Simulation summary

single Re atom on free-standing ML 1T-SnS2 with a top-bottom S vacancy pair at the shortest possible separation by rev-vdW-DF2 on r²SCAN+rVV10 geometries (remark: the same calculation in r2SCAN+rVV10 missed its lab check; the top is a crossing of two electronic states) → relative energy of the pass-through transition state (zero: adatom on pristine sheet) 0.72 eV
single Re adatom on suspended graphene containing a H-passivated divacancy, one H on each of its 4 edge atoms by RPBE on r²SCAN+rVV10 geometries (remark: the same calculation in r2SCAN+rVV10 missed its lab check; a lower state that displaces an atom of the sheet isn't counted) → ΔE at the most stable site, relative to an adatom on the defect-free sheet -2.63 eV
single Re atom on suspended h-BN monolayer with a tetravacancy centred on one N whose 6 edge atoms are substituted by O by rev-vdW-DF2 on r²SCAN+rVV10 geometries (remark: the same calculation in r2SCAN+rVV10 missed its lab check) → ΔE at the most stable site, relative to an adatom on the defect-free sheet -0.05 eV, relative energy of the pass-through transition state (zero: adatom on pristine sheet) 1.51 eV
single Re atom on S-deficient freestanding monolayer 1H-MoS2, two neighbouring S atoms removed from the top surface by rev-vdW-DF2 on r²SCAN+rVV10 geometries (remark: the same calculation in r2SCAN+rVV10 missed its lab check) → relative energy of the pass-through transition state (zero: adatom on pristine sheet) -0.07 eV